DFT results

Pt2YLa in Amm2, no. 38; PET-OMAD-S (machine-learned potential) (remark: without LO-TO splitting); ω_max(Γ) 154 1/cm
Ga6As3P2Sb in Cm, no. 8; GFN1-xTB (tight binding); ΔH_mix relative to Ga6P5Sb (Cm) and Ga6As5Sb (Cm) -2.998 meV/atom
As2Te3, neutral As vacancy in a sheet, 35-atom cell; r2SCAN; WF 5.1 eV
Cd5ZnS3Se3 in R3, Bi substituting for Se (site 3 of 3), 1 in 12; TASK; net spin magnetization integrated over the cell 1 μ_B; largest single-site spin moment (m_max) 0.233 μ_B
ordered ZrNb1.5Ta0.5Ge2 in Pm, no. 6; PBEsol; volume 17 Å³/atom
alpha-strontium metasilicate in C2/c, no. 15, substitutional Ca impurity at the Sr site (site 2 of 2), sublattice concentration 1/6; MACE-MPA-0+D3(BJ) (machine-learned potential); substitutional energy 0.2 eV
B5PAs2Sb2 in Imm2, no. 44, neutral missing Sb atom (site 1 of 2), calculated in a cell of 50 atoms; HSE06; calculated largest energy gap near the Fermi level 0.745 eV; calculated HOMO-LUMO gap 0.000 eV
AlZn3Sc2 (10-10) surface in P63/mmc, no. 194, thickness t = 4.5 Å; rev-vdW-DF2; average DOS within approximately ±0.2 eV of the Fermi level 1.186 states/eV per atom
ordered Hg0.625Zn0.375Te in P1, no. 1, substitutional Cd impurity at the Zn site (site 2 of 3), sublattice concentration 1/6; TM (remark: doubtful: it includes the strain energy of another functional's geometry); substitutional energy 0.0 eV
MgZnSSe in P63mc, (10-10) surface, 10.4 Å film; r2SCAN; conduction band minimum below the vacuum level 3.5 eV
LuCa2SbO6 (11-20) surface in R-3, no. 148, thickness t = 11.4 Å; optPBE-vdW (remark: doubtful: it includes the strain energy of another functional's geometry); specific surface energy 1.3 J/m2
fluorite-type barium fluoride, neutral interstitial Ba, calculated in a cell of 24 atoms; HSE06; calculated largest energy gap near the Fermi level 7.299 eV; calculated HOMO-LUMO gap 1.074 eV [experiment: undoped BaF2 (cubic fluorite, Fm-3m): band gap = 11.0 eV]